Calculated properties

trigonal Sc2Pt4GaAl [No. 164] by r²SCAN → 400–700 nm absorption cross section per volume of a sphere in water in the small-particle limit 16 μm²/μm³, 700–1350 nm absorption cross section per volume of a sphere in water in the small-particle limit 6.8 μm²/μm³
triclinic Hf2ON2 [No. 1] by r²SCAN → bandgap (r2SCAN, SOC not included) 2.44 eV
Au5Zn2 [C2/c] by r²SCAN → density of states at the Fermi level 0.23 per eV per atom
tetragonal Ca2MgSnN [No. 123] by r²SCAN → mean Bader atomic volume of calcium 13.8 Å^3, mean Bader atomic volume of magnesium 7.1 Å^3, mean Bader atomic volume of tin 49.0 Å^3, mean Bader atomic volume of nitrogen 21.7 Å^3
hexagonal V3Ir2Ga3 [No. 189] by r²SCAN → main component Vzz of the EFG tensor at V 6.12 ×10²¹ V/m², η of the EFG at V 0.41, abs(CQ) for V 7.70 MHz, highest V NQR frequency 1.62 MHz, main component Vzz of the EFG tensor at Ga -8.13 ×10²¹ V/m², η of the EFG at Ga 0.38
tetragonal CrPt12Sn3 [No. 123] by r²SCAN → DOS at the Fermi level (SOC included) 0.71 per eV per atom
Ti2VPd9 [P4/mmm] by r²SCAN → main component Vzz of the EFG tensor at Ti -0.12 ×10²¹ V/m², η of the EFG at Ti 0.00, abs(CQ) for Ti 0.730 MHz, highest Ti NQR frequency 0.157 MHz, main component Vzz of the EFG tensor at V 0.81 ×10²¹ V/m², η of the EFG at V 0.00
monoclinic BaMgZn [No. 14] by r²SCAN → main component Vzz of the EFG tensor at Ba 5.21 ×10²¹ V/m², η of the EFG at Ba 0.88, abs(CQ) for Ba 29.7 MHz, highest Ba NQR frequency 16.6 MHz, main component Vzz of the EFG tensor at Mg -1.34 ×10²¹ V/m², η of the EFG at Mg 0.88
orthorhombic CaMg3Pd [No. 62] by r²SCAN → ρλ along the worst axis 20.0 ×10⁻¹⁶ Ω m²
monoclinic GdCuI [No. 12] by r2SCAN+rVV10 → DOS at the Fermi level (SOC included) 0.19 per eV per atom
cubic Ca6Mg2P [No. 225] by r²SCAN → unscreened free-carrier plasma energy ħω_p 2.93 eV, first (lowest) plasmon energy 9.82 eV, Q_LSP (−ε′/ε″) at 633 nm 0.90, αs (opaque sample) 43 %, T_lum (film thickness 10 nm) 57 %, mean ε2 over 800–2500 nm (interband only, no Drude term) 20
orthorhombic W5Al [No. 65] by r²SCAN → density of states at the Fermi level 0.42 per eV per atom